DFT results

| Formula | Space group | Functional | Result | measured |
|---|---|---|---|---|
| ThTaMoO6 | P21/c | r2SCAN+U+rVV10 | density 8.59 g/cm³; energy above competing phases 25 meV/atom | - |
| yttrium nitride YN | P63/mmc, #194 | r2SCAN | density 4.98 g/cm³; energy above competing phases 105 meV/atom; cohesive energy 6.31 eV/atom | YN (Fm-3m): cohesive energy 1197 kJ/mol (heats of formation); YN (cubic, Fm-3m): density 5.9 g/cm³ (theoretical (fully dense) density) |
| low-pressure Mg3BN3 | - | r2SCAN+rVV10 | density 2.42 g/cm³; energy above competing phases 23 meV/atom; cohesive energy 4.80 eV/atom | density 2.4 g/cm³ (hexagonal, Mg3BN3(I), low-pressure phase, calculated from lattice parameters) |
| Ti4Co9Al3 | I4/mmm | r2SCAN | density 6.76 g/cm³; energy above competing phases 25 meV/atom; cohesive energy 4.98 eV/atom; states at Fermi level 0.31 per eV per atom | - |
| BaSbTe2F | P4/nmm, #129 | vdW-DF3-opt2 | density 5.82 g/cm³; energy above competing phases 50 meV/atom | - |
| mercury niobium sulfide HgNb7S16 | P2/c, #13 | r2SCAN+rVV10 | density 4.74 g/cm³; energy above competing phases 91 meV/atom; cohesive energy 5.07 eV/atom; states at Fermi level 0.33 per eV per atom | - |
| BaPbBi4NiTiSi12O36 | P3, #143 | r2SCAN | density 4.93 g/cm³; energy above competing phases 33 meV/atom; cohesive energy 5.82 eV/atom | - |
| K3SbH2 | P4mm, #99 | r2SCAN+rVV10 | density 2.53 g/cm³; cohesive energy 2.13 eV/atom | - |